Computed values

RPBE gives F diffusion along the fcc Ir Σ3[1-10](111) STGB (remark: the same calculation in r2SCAN missed its lab check) an activation energy for migration of the F–vacancy pair on Ir sites along [1-10] of 2.23 eV, an activation energy for migration of the F–vacancy pair on Ir sites along [11-2] of 2.23 eV, a F interstitial migration barrier along [1-10] of 1.04 eV and a F interstitial migration barrier along [11-2] of 1.04 eV.